Computed values

Task: estimate the r2SCAN molecular dynamics result for one impact of a neutral 25 eV Ar atom on initially bare monoclinic HfO2(-111), after adding 10.7 HF per nm² (at normal incidence onto a 0 K slab, aimed 0.1 Å from the highest Hf, flight line 1.08 Å from F (height 1.5 Å above the top) and 1.79 Å from F (height 0.9 Å above the top)) (remark: the total energy wasn't well conserved; one trajectory, not a mean).
Answer: greatest recoil energy of any of the slab's O atoms 1.47 eV, greatest recoil energy of any of the slab's Hf atoms 4.75 eV, greatest recoil energy of any of the slab's F atoms 9.08 eV and greatest recoil energy of any of the slab's H atoms 0.55 eV